Computed values

formula; space group; system; method; result
MgLaGa2Al; I-4m2; neutral Mg-on-Ga antisite, 25-atom cell; r2SCAN+SOC; DOS near EF (about ±0.4 eV) 0.370 states/eV per atom
RuCoNi2(11-20) surface; R-3m, rhombohedral; 5.1 Å thick film; PET-OMat-S (machine-learned potential); surface energy γ 2.36 J m-2